DFT-PBE gives CuSeS (space group Pmn21) a mean nearest-neighbour distance of Se of 2.213 Å.
DFT-PBE predicts that BaSe2 (space group C2/c) has a mean nearest-neighbour distance of Se of 2.455 Å.
r2SCAN+D3(BJ) gives YTaSe6 (space group Pm, No. 6) a mean nearest-neighbour distance of Se of 2.520 Å.